At the DFT (r2SCAN) level, Na3LuBr6 (R3) (remark: doubtful) shows a conduction-band effective mass of 0.34 mₑ.

According to DFT (r2SCAN), ZrS2 (R-3m) has a calculated minimum direct energy gap of 1.806 eV.